Calculated properties

With a mean-field microkinetic model on optB88-vdW//rev-vdW-DF2 (worse than guessing on published processes), we obtain for AB-type thermal ALD of CoSi2 (A = CoCp(CO)2, B = Si2H6) on mixed Co/Si-terminated CoSi2(110) (doses: 10 Pa for 2 s then 100 Pa for 10 s, with 5 s purges) (remark: this model missed its lab check; the precursor already loosens a ligand as it lands; the model has no sink for the precursor's carbon, so any that stays limits growth; no growth of CoSi2, with solid C favoured; that may be false, as this functional puts deposition too far uphill) a net per-cycle Co growth at 100 °C of 0.00 atoms/nm², a net per-cycle Si growth at 100 °C of 0.00 atoms/nm², a net per-cycle Co growth at 200 °C of 0.00 atoms/nm², a net per-cycle Si growth at 200 °C of 0.00 atoms/nm², a net per-cycle Co growth at 300 °C of 0.00 atoms/nm² and a net per-cycle Si growth at 300 °C of 0.00 atoms/nm². Calculations on thermal ALD of CoSi on Co/Si-terminated CoSi(100) from Co(iPr-amd)2, then SiCl4, then H2 (doses: 10 Pa for 2 s then 100 Pa for 10 s then 100 Pa for 10 s, with 5 s purges, iPr-amd: N,N'-diisopropylacetamidinate) with a mean-field microkinetic model on rev-vdW-DF2 (worse than guessing on published processes) (remark: this model missed its lab check; growth from the precursor alone may be false; the precursor already loosens a ligand as it lands; the model has no sink for the precursor's carbon, so any that stays limits growth; self-limited growth, off the film's composition, with solid Si3N4 favoured; growth that counts as self-limited may still rise with the dose) yield a net per-cycle Co growth at 200 °C of 2.8 atoms/nm² and a net per-cycle Si growth at 200 °C of 0.74 atoms/nm².